Computed values

formula & space group & theory & remark & result \\
\hline
NH4NaLi2Lu3Be2F17 & R3, no. 146 & r²SCAN & - & density 4.69 g/cm^3; signed distance to the hull of all other phases (positive above) 68 meV per atom; crystal binding energy relative to isolated atoms 5.02 eV per atom \\
AgTaO3/NaTaO3 heterojunction, (001) orientation, at the in-plane lattice constant of LSAT & - & a dielectric-dependent hybrid + spin-orbit coupling & - & valence band offset (AgTaO3 relative to NaTaO3) 1.11 eV; computed bandgap of AgTaO3 3.07 eV; computed bandgap of NaTaO3 4.49 eV \\
ZrReSi & P4_122, no. 91 & r²SCAN & - & enthalpy of formation -0.63 eV per atom \\
AgCl(110)/Ca3WO6(001) & - & r²SCAN+rVV10 & - & work of separation (WoS) 1.25 J/m2; shortest distance across the interface 2.09 Å; interfacial dipole shift 1.93 eV \\
Fe4N(110)/AlSb(110) & - & r²SCAN+rVV10 with HSE06 band edges & this method failed a lab check: a barrier's change between two metals on one substrate & n-type Schottky barrier height 1.00 eV; p-type Schottky barrier height 0.549 eV \\
YCu5(10-10)/SnO2(100) & - & r²SCAN+rVV10 with HSE06 band edges & this method failed a lab check: a barrier's change between two metals on one substrate & n-type Schottky barrier height -0.297 eV; p-type Schottky barrier height 3.15 eV \\
Pd2B(110)/SnO2(110), lattice match 2 & - & r²SCAN+rVV10 & this method failed a lab check: work of separation & work of separation (WoS) 1.45 J/m2 \\
hexagonal Si3N4(11-20)/MnO2(100) & - & r²SCAN+rVV10 & - & work of separation (WoS) 2.97 J/m2; shortest distance across the interface 1.59 Å; interfacial dipole shift -1.40 eV \\
Zr2Ta2NbAl15 & P4/mmm & GGA-PBEsol & - & shear modulus G 94 GPa; Young's modulus 226 GPa \\
Mo(111)/Mg4Nb2O9(0001) & - & r²SCAN+rVV10 & this method failed a lab check: work of separation & work of separation (WoS) 1.43 J/m2 \\
SrO(100)/La2Hf2O7(110) & - & r²SCAN+rVV10 with HSE06 band edges & - & valence band offset (SrO relative to La2Hf2O7) 0.580 eV; conduction band offset (SrO relative to La2Hf2O7) -0.549 eV \\
BaGe6 on Si(110) & - & r²SCAN & - & interfacial energy σ 0.407 J/m2 \\
Fe(110) deposited on wolframite-type InTaO4(010) & - & r²SCAN+rVV10 with HSE06 band edges & - & n-type Schottky barrier height 1.29 eV \\
RuO2(110)/MgPdF6(21-3-2) & - & r²SCAN+rVV10 with HSE06 band edges & this method failed a lab check: a barrier's change between two metals on one substrate & n-type Schottky barrier height 0.560 eV; p-type Schottky barrier height 3.68 eV \\
Na7CuTa4Sb4O24 & P-4 & r²SCAN & - & average volume per atom 11.4 Å³ per atom \\
R-3m B6As(0001) on F-43m SiC(111)B, fit 2 & - & r²SCAN+rVV10 with HSE06 band edges & - & valence band offset (B6As relative to SiC) 0.194 eV; conduction band offset (B6As relative to SiC) 1.36 eV \\